Calculated properties

## hydroxylated (101) face of α-cristobalite SiO2 with 4.9 OH nm⁻² present as single silanols, band of the Hf-N stretch of N bonded to two C and Hf (mixed with the skeletal bend at N bonded to two C and Hf; rock of CH3 bonded to N; 2 modes per cell) at the reacting site after the step Ge-O-H* + Hf(NMe2)4 → Ge-O-Hf(NMe2)3* + HNMe2 (earlier: GeCl4 binds at O-H and loses Cl as HCl, then H2O replaces the grafted group's Cl with OH, releasing HCl (three times)), cell area 1.6 nm²
r²SCAN+rVV10 results
remark: such values missed their lab check in r2SCAN+rVV10; the product may have lower forms
harmonic vibrational frequency of the band's lowest mode: 513 cm-1
harmonic vibrational frequency of the band's highest mode: 532 cm-1
harmonic frequency (E ⊥ surface): 518 cm-1
harmonic vibrational wavenumber for polarisation in the surface plane: 526 cm-1